According to HSE06 on r2SCAN geometries, a Ga atom (bonded to 5 O; 3.77 Å from the defect) at an O vacancy holding one H (charge +1; as H on metal; the missing O was bonded to 1 In and 3 Zn; nearest metals Zn at 1.9 Å, Zn at 2.0 Å, In at 2.0 Å, Zn at 2.8 Å and Zn at 3.3 Å) in non-crystalline InGaZnO4 (remark: such values missed their lab check; a learned potential made the glass; includes a lasting rearrangement of the glass) has a quadrupole coupling C_Q of ⁷¹Ga of -3.5 MHz.